Calculated properties

Crystal	Space group	Case	Theory	Result
PbSe2	Pa-3	-	PBEsol	lowest zone-center optical phonon frequency (negative if imaginary) 13.45 cm⁻¹
Hf1 N2 O1 Ti1	I4mm, tetragonal	-	SevenNet-0 (machine-learned potential)	lowest zone-center optical phonon frequency (negative if imaginary) 122.5 cm⁻¹
S1 Se2 Sr3	Immm, orthorhombic	-	PBEsol	lowest zone-center optical phonon frequency (negative if imaginary) 90.42 cm⁻¹; mean electronic dielectric constant ε∞ 5.218; mean phonon thermal conductivity κph at a temperature of 300 K 7.644 W/m-K; average κL at 300 K (isotopically pure) 7.820 W/m-K; orientationally averaged refractive index in the long-wavelength limit 2.284
Ge1 O4 Ti1	Cc, monoclinic	-	r2SCAN	lowest zone-center optical phonon frequency (negative if imaginary) 14.44 cm⁻¹
Bi1 Cu1 O4	Cmmm, orthorhombic	-	r2SCAN	lowest zone-center optical phonon frequency (negative if imaginary) 122.7 cm⁻¹
L12 Pt₃Pd	-	-	PBEsol	lowest zone-center optical phonon frequency (negative if imaginary) 127.3 cm⁻¹; electron-phonon interaction constant lambda 0.431; electronic mean free path at T = 300 K 6.325 nm
wurtzite cadmium sulfide	-	uniaxial strain ε = -0.75% along [11̄00]	PET-OMAD-S (machine-learned potential)	lowest zone-center optical phonon frequency (negative if imaginary) 41.22 cm⁻¹
MgCdGe2As4	I-4	-1% uniaxial strain along [100]	PET-OMat-S (machine-learned potential)	lowest zone-center optical phonon frequency (negative if imaginary) 50.18 cm⁻¹
Ba2 La4 O7 S1	R3m, rhombohedral	(0001) in-plane biaxial strain of +1.5%	PET-OMAD-S+D3(BJ) (machine-learned potential)	lowest zone-center optical phonon frequency (negative if imaginary) -48.90 cm⁻¹
K2 Sn1 Sr1 Te4	I4̄2m, tetragonal	uniaxial strain ∥ [100]: +1.5%, transverse dimensions constant	r2SCAN	lowest zone-center optical phonon frequency (negative if imaginary) 48.64 cm⁻¹; mean electronic dielectric constant ε∞ 5.834; orientationally averaged refractive index in the long-wavelength limit 2.415
Cu2 In1	C2/c, monoclinic	(010) in-plane biaxial strain of +2.4%, no out-of-plane cell relaxation	r2SCAN	lowest zone-center optical phonon frequency (negative if imaginary) 34.91 cm⁻¹
F1 Se1 Zn1	C2, monoclinic	(001) in-plane biaxial strain of +0.8%	r2SCAN	lowest zone-center optical phonon frequency (negative if imaginary) 65.28 cm⁻¹
Al3 Co1 Pt2	P4/mmm, tetragonal	uniaxial strain ε = +0.75% along [110]	PET-OMAD-S (machine-learned potential)	lowest zone-center optical phonon frequency (negative if imaginary) 55.27 cm⁻¹
Co1 La1 P1	I4₁md, tetragonal	lattice fixed to that of LaRhP	PBEsol	lowest zone-center optical phonon frequency (negative if imaginary) 73.63 cm⁻¹
Ni1 Rh5	P4/mmm, tetragonal	uniaxial strain ∥ [001]: +2%, transverse dimensions constant	r2SCAN	lowest zone-center optical phonon frequency (negative if imaginary) 91.31 cm⁻¹
Al4 Ge4 Sc3 Y1	Cm, monoclinic	-	SevenNet-0 (machine-learned potential)	lowest zone-center optical phonon frequency (negative if imaginary) 76.80 cm⁻¹